First-principles data

r²SCAN run on Ta substituting for Co at the coincidence interface of Si-terminated CoSi2(111) with β-Si3N4(0001), most open Co site substituted (one solute per 0.49 nm²), 4:1 commensurate cells, misorientation 0°, Si3N4 strains -1.2% and -1.2% (remark: not checked against measurements; an idealized interface, with no sites tried inside the Si3N4; depends on the coverage, as the cell is narrow) finished: segregation energy from its most stable form, off the lattice sites beside an empty Co site, in bulk CoSi2 (negative if bound) = -1.07 eV